Simulation summary

Compound & Space group & Case & Theory & Result \\
\hline
MgCdZn4O6 & Cm & neutral Zn vacancy (V_Zn) (site 1 of 4), 36-site supercell & GGA-PBE & net μ_spin per cell 1.936 μ_B; maximum local spin moment 0.232 μ_B \\
Pt3SSe5 & R3 & Bi dopant on a Se site (Bi_Se) (site 2 of 3), dopant: Bi, 20% & r²SCAN+rVV10 & density of electronic states g(E) within roughly 0.4 eV on either side of the Fermi level 0.276 states/eV per atom \\